compound, symmetry, system, functional, calculated E_gap [eV]
HgMgTe2, R3m, "(11-20) surface, 4.6 Å film", HSE06@PBE, 2.64